At the LAK on r²SCAN geometries level, an O atom (bonded to 2 In and 1 Zn; 3.53 Å from the defect) at an O vacancy (charge +2; the missing O was bonded to 2 In, 1 Ga and 1 Zn; nearest metals Ga at 2.1 Å, In at 2.4 Å, Zn at 2.6 Å, In at 2.8 Å and Zn at 3.2 Å) in InGaZnO4 (amorphous) (remark: such values missed their lab check; a learned potential made the glass; includes a lasting rearrangement of the glass) shows a quadrupole coupling C_Q of ¹⁷O of 4.58 MHz.